First-principles data

HSE06 gives Mg2Rb3I2Br5 [I4/mmm] a calculated band gap of 4.09 eV. r2SCAN predicts that Rh3Ni3Cr2 [Pmmm] has a mean Bader charge (Cr) of 0.94 e, a mean Bader charge (Ni) of -0.10 e and a mean Bader charge (Rh) of -0.53 e. HSE06 gives Ni4CdCs5F15 [P63/mmc] a calculated least direct gap of 5.96 eV. r2SCAN predicts that CuInW2O8 [C2/c] has an elastic constant (C44) of 65.7 GPa, an elastic constant (C55) of 60.7 GPa, an elastic constant (C66) of 35.4 GPa, an elastic constant (C15) of 9.2 GPa, an elastic constant (C25) of 2.7 GPa and an elastic constant (C35) of 12.4 GPa. r2SCAN predicts that the 193Ir nuclear gamma resonance (NGR) spectrum of GaIrNiNb [I-4m2] has an isomer shift against Ir metal (Ir) of 0.81 mm/s. r2SCAN gives Zn2Au2AgCu2 [C2/m] an elastic constant (C46) of 1.1 GPa. r²SCAN+rVV10 predicts that C30H20Cd3N14S12 [P-1] has a bulk modulus of 14 GPa. r2SCAN gives Au4Ca3Ge4 [Immm] a formation energy of -0.61 eV/atom. r²SCAN+U predicts that Mo2TaO8 [Cm] has a Neel temperature of 24 K, a mean field temperature of 51 K, a Curie Weiss temperature of -51 K, a magnon bandwidth of 27 meV, a fastest magnon speed of 19 km/s and a slowest magnon speed of 1.3 km/s. r2SCAN gives Os3MnZr2 [R-3m] a site moments (Zr) of -0.12 μB, a site moments (Mn) of 3.06 μB and a site moments (Os) of -0.11 μB. r2SCAN predicts that TlMn3Se5 [C2/m] has a formation energy of -0.73 eV/atom. r²SCAN+U+rVV10 predicts that MgCoO2H2Cl2 [P3m1] has a magnetic moment of 0.38 μB/atom.